Calculated properties

Within BLYP, TiMnSb (#62) (remark: doubtful) is found to have a density of states N(E) averaged over approximately EF ± 0.4 eV of 0.668 states/eV per atom, a spin polarisation near the Fermi level of -42.90 % and a largest on-site spin moment of 2.797 Bohr magnetons.

A neutral Sr interstitial in Sr4RuFeO8 (Cmmm) (28-atom cell) was studied in OFR2, where its density of states N(E) averaged over approximately EF ± 0.4 eV equals 0.245 states/eV per atom, its spin polarisation near the Fermi level equals -71.06 %, its total spin moment ms of the cell equals 14 Bohr magnetons and its largest on-site spin moment equals 3.799 Bohr magnetons.

Within rMS-RPBEl, Zr3V2Ge3 (#193) is found to have a density of states N(E) averaged over approximately EF ± 0.4 eV of 0.609 states/eV per atom.

Within r2SCAN+SOC, Ba2AgB2O6 (#12) is found to have a density of states N(E) averaged over approximately EF ± 0.4 eV of 0.114 states/eV per atom.